Simulation summary

compound; symmetry; system; theory; remark; result
F2 O4 Pb2 S1; No. 15; (0 0 1)-oriented surface, 12.3 Å thick film; DFT-PBEsol; -; surface energy per unit area 0.28 J/m²
Al1 Au3 Ga2; No. 59; (0 0 1)-oriented surface, 5.2 Å thick film; DFT-PBEsol; doubtful; workfunction 4.52 eV
Au2 Cu4 Pd1 Sn5; No. 156; Pd_Cu⁰ (site 3 of 4), 36-atom supercell; DFT (r2SCAN); -; "average outward relaxation of the first-neighbor shell around the defect 0.079 Å; greatest distance moved by any host atom 0.118 Å"
Be1 Mg1 Te3 Zn1; No. 156; (11-20)-oriented surface, 4.2 Å thick film; DFT-PBEsol; -; ionization potential (IP) 5.69 eV